Calculations on [Ge(C$_{3}$H$_{2}$O$_{4}$)$_{2}$(OH)(H$_{2}$O)]⁻ in aqueous solution (octahedral, singlet, ligand bound by 4 carboxyl O; ligand, in any protonation state: malonate) with B3LYP-D4/C-PCM with 12 explicit outer waters yield a mean bond length from Ge to the ligand's carboxyl O of 1.912 Å, a mean bond length from Ge to hydroxide of 1.818 Å, a mean bond length from Ge to water of 1.947 Å, a number of hydrogen bonds donated to the outer waters of 3 and a number of hydrogen bonds accepted from the outer waters of 8.